harmonic transition-state theory on r2SCAN+rVV10//rev-vdW-DF2 run on the reaction Mo(NH2)Br* + H* → Mo(NH2)* + HBr* on Mo/N-terminated β-Mo2N(001) (remark: the same calculation in rev-vdW-DF2 missed its lab check on barriers; the program warned about an electronic state; the saddle is only one stage's, and another may be higher; DFT didn't follow the whole path) finished: log10 of the forward rate constant in s⁻¹ (200 °C, per site at unit coverages) = -17.3, log10 of the forward rate constant in s⁻¹ (300 °C, per site at unit coverages) = -11.9, log10 of the forward rate constant in s⁻¹ (400 °C, per site at unit coverages) = -8.1
harmonic transition-state theory on r2SCAN+rVV10//rev-vdW-DF2 run on Ru(C2H5)* + O* → Ru(CH3CH)* + OH* step on the (0001) surface of Ru (remark: the same calculation in rev-vdW-DF2 missed its lab check on barriers) finished: log10 of the forward rate constant in s⁻¹ (200 °C, per site at unit coverages) = -1.5, log10 of the forward rate constant in s⁻¹ (300 °C, per site at unit coverages) = 1.0, log10 of the forward rate constant in s⁻¹ (400 °C, per site at unit coverages) = 2.7, log10 of the backward rate constant in s⁻¹ (300 °C, per site at unit coverages) = 5.8
harmonic transition-state theory on r2SCAN+rVV10//rev-vdW-DF2 run on reaction PhEt* + O* → cyclo[C(CHCH3)CHCHCHCHCH]* + OH* on Mo(321), PhEt: ethylbenzene (remark: the same calculation in rev-vdW-DF2 missed its lab check on barriers) finished: log10 of the forward rate constant in s⁻¹ (200 °C, per site at unit coverages) = 0.8, log10 of the forward rate constant in s⁻¹ (300 °C, per site at unit coverages) = 2.9, log10 of the forward rate constant in s⁻¹ (400 °C, per site at unit coverages) = 4.3, log10 of the backward rate constant in s⁻¹ (300 °C, per site at unit coverages) = 0.7
harmonic transition-state theory on RPBE//rev-vdW-DF2 run on reaction C2H5* → C2H4* + H* on Si-terminated ZrSi2(021) (axes c < a < b) finished: log10 of the forward rate constant in s⁻¹ (200 °C) = -4.3, log10 of the forward rate constant in s⁻¹ (300 °C) = -1.4, log10 of the forward rate constant in s⁻¹ (400 °C) = 0.7, log10 of the backward rate constant in s⁻¹ (300 °C, per site at unit coverages) = 2.3
harmonic transition-state theory on RPBE//rev-vdW-DF2 run on reaction CH2NCH* → CH2N* + CH* on Mo/Si-terminated tetragonal MoSi2(110) finished: log10 of the forward rate constant in s⁻¹ (200 °C) = 4.4, log10 of the forward rate constant in s⁻¹ (300 °C) = 6.0, log10 of the forward rate constant in s⁻¹ (400 °C) = 7.1, log10 of the backward rate constant in s⁻¹ (300 °C, per site at unit coverages) = -5.6
harmonic transition-state theory on r2SCAN+rVV10//rev-vdW-DF2 run on the reaction SiH2Cl2* → SiH2Cl* + Cl* on Si-terminated NbSi2(10-12) precovered with 5.2 I per nm², 1.53 nm² cell (remark: the same calculation in rev-vdW-DF2 missed its lab check on clean surfaces' barriers; the surface itself rearranges) finished: log10 of the forward rate constant in s⁻¹ (200 °C) = -1.6, log10 of the forward rate constant in s⁻¹ (300 °C) = 0.7, log10 of the forward rate constant in s⁻¹ (400 °C) = 2.3, log10 of the backward rate constant in s⁻¹ (300 °C, per site at unit coverages) = -4.0, log10 of the reaction probability per collision from the gas (300 °C, if the layer doesn't block it) = -10.8
harmonic transition-state theory on rev-vdW-DF2 run on elementary step WO2Cl2(ads) + H(ads) → WO2Cl(ads) + HCl(ads) on tetragonal WSi2(112) with Si termination (remark: this method missed its lab check on barriers) finished: log10 of the forward rate constant in s⁻¹ (200 °C, per site at unit coverages) = -5.7, log10 of the forward rate constant in s⁻¹ (300 °C, per site at unit coverages) = -2.4, log10 of the forward rate constant in s⁻¹ (400 °C, per site at unit coverages) = -0.1, log10 of the backward rate constant in s⁻¹ (300 °C, per site at unit coverages) = 4.5
harmonic transition-state theory on RPBE//rev-vdW-DF2 run on NH* + * → H* + N* on Al-terminated θ-CuAl2(001), with * a surface site finished: log10 of the forward rate constant in s⁻¹ (200 °C) = -3.9, log10 of the forward rate constant in s⁻¹ (300 °C) = -0.9, log10 of the forward rate constant in s⁻¹ (400 °C) = 1.2, log10 of the backward rate constant in s⁻¹ (300 °C, per site at unit coverages) = 3.0
harmonic transition-state theory on RPBE//rev-vdW-DF2 run on WF6* + Si* → WF5* + SiF* step on the (110) surface of W (remark: an adsorbed state has a lower form, perhaps behind a barrier) finished: log10 of the forward rate constant in s⁻¹ (200 °C, per site at unit coverages) = 6.3, log10 of the forward rate constant in s⁻¹ (300 °C, per site at unit coverages) = 7.5, log10 of the forward rate constant in s⁻¹ (400 °C, per site at unit coverages) = 8.3
harmonic transition-state theory on RPBE//rev-vdW-DF2 run on elementary step AlClI3* → AlI3* + Cl* on the Al-terminated (110) surface of γ-TiAl (remark: a bond is so stretched that an adsorbate may be little more than its pieces; the saddle has no imaginary mode on a rigid slab; a reactant or product has no intact minimum; further bonds break past the saddle) finished: log10 of the forward rate constant in s⁻¹ (200 °C) = 12.1, log10 of the forward rate constant in s⁻¹ (300 °C) = 12.1, log10 of the forward rate constant in s⁻¹ (400 °C) = 12.1
harmonic transition-state theory on RPBE//rev-vdW-DF2 run on CCHCO* → CHC* + CO* on Ir(211) finished: log10 of the forward rate constant in s⁻¹ (200 °C) = 10.0, log10 of the forward rate constant in s⁻¹ (300 °C) = 10.6, log10 of the forward rate constant in s⁻¹ (400 °C) = 11.0, log10 of the backward rate constant in s⁻¹ (300 °C, per site at unit coverages) = -3.1
harmonic transition-state theory on rev-vdW-DF2 run on reaction Co(acac)2* + H* → Co(acac)* + Hacac* on Si-terminated CoSi2(111), Hacac: acetylacetone (enol), acac: acetylacetonate (remark: this method missed its lab check on barriers; a lower path, on which other bonds change too, may exist; only an estimate, as no saddle converged) finished: log10 of the forward rate constant in s⁻¹ (200 °C, per site at unit coverages) = 3.9, log10 of the forward rate constant in s⁻¹ (300 °C, per site at unit coverages) = 6.1, log10 of the forward rate constant in s⁻¹ (400 °C, per site at unit coverages) = 7.5, log10 of the backward rate constant in s⁻¹ (300 °C, per site at unit coverages) = 2.1
harmonic transition-state theory on rev-vdW-DF2 run on decomposition step of surface-bound cyclic CCCH2CHCHCCHCH to cyclic CCCH2CHCCCHCH plus adsorbed H on Al/Ir-terminated IrAl(110) (remark: this method missed its lab check on barriers) finished: log10 of the forward rate constant in s⁻¹ (200 °C) = 3.1, log10 of the forward rate constant in s⁻¹ (300 °C) = 5.0, log10 of the forward rate constant in s⁻¹ (400 °C) = 6.3, log10 of the backward rate constant in s⁻¹ (300 °C, per site at unit coverages) = 1.0
harmonic transition-state theory on optB88-vdW//rev-vdW-DF2 run on reaction Rh(Cp)* → Rh* + (Cp)* on Al/Rh-terminated RhAl(110) (remark: the same calculation in rev-vdW-DF2 missed its lab check on barriers; a much lower path may exist; DFT didn't follow the whole path) finished: log10 of the forward rate constant in s⁻¹ (200 °C) = -6.4, log10 of the forward rate constant in s⁻¹ (300 °C) = -3.1, log10 of the forward rate constant in s⁻¹ (400 °C) = -0.7, log10 of the backward rate constant in s⁻¹ (300 °C, per site at unit coverages) = 4.6
harmonic transition-state theory on rev-vdW-DF2 run on reaction Ta(N(CH3)2)2(NH2)* → Ta(HN(CH3)2)(N(CH3)2)(NH)* on N-terminated ε-TaN(10-11) (remark: this method missed its lab check on barriers) finished: log10 of the forward rate constant in s⁻¹ (200 °C) = 3.0, log10 of the forward rate constant in s⁻¹ (300 °C) = 4.7, log10 of the forward rate constant in s⁻¹ (400 °C) = 5.9, log10 of the backward rate constant in s⁻¹ (300 °C) = 3.8
harmonic transition-state theory on optB88-vdW//rev-vdW-DF2 run on the reaction PH3* → PH2* + H* on Ru/Si-terminated CsCl-type RuSi(110) (remark: the same calculation in rev-vdW-DF2 missed its lab check on barriers; the saddle is mainly another motion than the bond's breaking) finished: log10 of the forward rate constant in s⁻¹ (200 °C) = 8.4, log10 of the forward rate constant in s⁻¹ (300 °C) = 9.0, log10 of the forward rate constant in s⁻¹ (400 °C) = 9.4, log10 of the backward rate constant in s⁻¹ (300 °C, per site at unit coverages) = 8.5, log10 of the reaction probability per collision from the gas (300 °C) = 0.0